Calculated properties

Formula	Symmetry	System	Theory	Remark	Result
Sc₄Ru₇Ge₆	Im-3m, no. 229	As dopant on a Ge site (As_Ge), substitution level 1/12	HSE	doubtful: it includes the strain energy of another functional's geometry	substitutional energy -0.92 eV
Pd₆Au₅Ag	P2/m, no. 10	-	r²SCAN	-	ΔHf -0.10 eV atom⁻¹
Pd₂Au₆Al	C2/m, no. 12	(100) facet, film thickness 14.1 Å	HSE	-	DOS within ~0.2 eV of EF 0.278 states/eV per atom
Ba₂MgGa₄Al₃	P-4m2, no. 115	neutral vacant Ba site (Va_Ba), 30-atom supercell	HSE	-	DOS within ~0.4 eV of EF 0.309 states/eV per atom
La₂BiO₂	Fmmm, no. 69	-	TM	-	DOS within ~0.4 eV of EF 0.158 states/eV per atom
Ca4MgTe5	R-3m	neutral Te vacancy (site 1 of 3), 30-atom cell	r²SCAN	-	computed largest gap near EF 1.339 eV; computed HOMO-LUMO gap 0.634 eV
CuInSnS4	Imma	As substituting for S (next to 1 Cu, 2 In and 1 Sn), 1 in 16	AM05	-	computed HOMO-LUMO gap 0.000 eV
Zr₂AuB₂	Cmmm, no. 65	(110) facet, film thickness 6.1 Å	MVS	-	computed electronic band gap 0.00 eV